Simulation summary

Within HSE, ordered Hf0.5Zr0.5I3 in Pmm2 is found to have a theoretical band gap of 0.2 eV.

Ca3AlSb3 in Cmce was studied in r2SCAN+rVV10, where its volume equals 30 Å³/atom.

Within r²SCAN, CsSrLaWO6 in F-43m is found to have a net moment of 0.0 μB/atom.

RbCrI3 in P-1 was studied in r2SCAN+U+rVV10, where its net moment equals 0.0 μB/atom.

Within GGA-PBE, LiH (lithium hydride) in P42/mnm is found to have a shear modulus of 12.2 GPa and a Young's modulus of 32 GPa. Experiment gives LiH (Fm-3m) a shear modulus of 35 GPa (polycrystal, 298 K, 7Li isotope, ultrasound) and a Young's modulus of 76 GPa (polycrystal, 298 K, 7Li isotope, ultrasound).

GdIr4Zn in P-6m2 was studied in r²SCAN, where its volume equals 17 Å³/atom.

CsMnTe2 in I-4m2 (compare: mixture) was studied in GGA-PBEsol, where its volume in PBEsol equals 35.10 Å³ per atom, its formation energy in PBEsol equals -0.373 eV per atom and its largest moment on an atom in PBEsol equals 3.70 μB.

Within r²SCAN, ZrNb3 in Fm-3m is found to have a volume of 19 Å³/atom.

HfZrIr in I4mm was studied in r²SCAN, where its energy of formation equals -0.7 eV/atom.

Within r²SCAN, UCoC2 in P4/nmm is found to have a density of 12.07 g/cm³, an energy above competing phases of 29 meV/atom, a cohesive energy of 6.52 eV/atom and a states at Fermi level of 0.58 per eV per atom.

NaTl2IrF6 in Fm-3m was studied in HSE06, on r2SCAN's cells, where its HSE06 gap's slope with pressure equals 38.4 meV per GPa.

Na3TaTe4 in P-43m was studied in HSE, where its theoretical band gap equals 2.7 eV.

Within G₀W₀@r2SCAN, before the exciton, BaSiB2O6 in P1 is found to have a theoretical band gap by G0W0, before the exciton of 8.94 eV.

Within GGA-PBE, C15 TiCo2 in Fd-3m is found to have a largest atomic moment of 0.69 μB, a magnetisation of 0.32 T and a size of the spin polarisation at Fermi level of 29 %.

Within r²SCAN, UPt2 in I4/mmm is found to have a largest atomic moment of 1.86 μB, a magnetisation of 0.00 T, a size of the spin polarisation at Fermi level of 0.0 % and a lead of parallel spins over the best other order of -38.2 meV per magnetic atom.

Zr3PdPt2Sn3 in Imm2 was studied in GGA-PBE, where its energy of formation equals -0.9 eV/atom.